| compound | system | method | energy barrier for the surface reaction from the adsorbed initial state [eV] | reverse activation energy relative to the separately adsorbed products [eV] | transition-state destabilisation relative to the clean surface, both energies referenced to the gas (positive = less stable) [eV] |
|---|---|---|---|---|---|
| RuO<sub>3</sub>* → RuO<sub>2</sub>* + O* on Ru(0001) precovered with 5.9 N/nm² | 1.02 nm² of surface per periodic cell | RPBE//rev-vdW-DF2 | 0.21 | 0.62 | 1.14 |